First-principles data

Crystal & Case & Theory & Remark & ω_harm (intensity-weighted mean) [1/cm] & ω_harm (D in place of H) [1/cm] \\
\hline
(101)-oriented alpha-cristobalite SiO2 with 4.9 Q3 Si-OH surface sites per nm² & band of the antisymmetric deformation of CH3 bonded to O (4 modes per cell) at the reacting site after the step O-Hf(OMe)3* + H2O → O-Hf(OH)(OMe)2* + MeOH (earlier: Hf(OMe)4 monomer binds at O-H and loses OMe as MeOH), lateral cell size 1.6 nm² & r2SCAN+rVV10 & such values missed their lab check in r2SCAN+rVV10; the product may have lower forms & 1487 & 1072 \\